Simulation summary

| compound | space group | case | method | result |
|---|---|---|---|---|
| tetragonal Ag₂CuSnS₄ | I4̄, #82 | Al_Sn defect, 1 out of 4 | r2SCAN meta-GGA | unit-cell edge length a 5.677 Å; c 10.80 Å; mean distance between the dopant and its 4 nearest neighbours 2.263 Å; atomic volume change ΔΩ/Ω0 -1.929 % |
| trigonal TaTi₅C₄Si₂ | P3̄m1, #164 | V_Ti⁰ defect (site 3 of 3), 48-atom host supercell | HSE06 hybrid DFT | near-Fermi-level density of states (DOS, window half-width ≈ 0.4 eV) 0.280 states/eV per atom |